{"formula": "α-cristobalite SiO2(101) with 4.9 single silanols per nm²", "case": "band of the skeletal bend at CH bonded to two C and Ru (mixed with the bend of CH bonded to two C and Ru; skeletal bend at Ru bonded to five C and two O; the higher in wavenumber of 2 such; one mode per cell) at the reacting site before the step O-Ru(EtCp)* + N2H4 → O-Ru(NHNH2)* + EtCpH (earlier: Ru(EtCp)(dmpd) binds at O-H and loses dmpd as Hdmpd; dmpd = 2,4-dimethylpentadienyl), 1.6 nm² cell", "xc": "rev-vdW-DF2", "remark": "not checked against measurements", "out-of-plane IR intensity per cell [km/mol]": 0.2}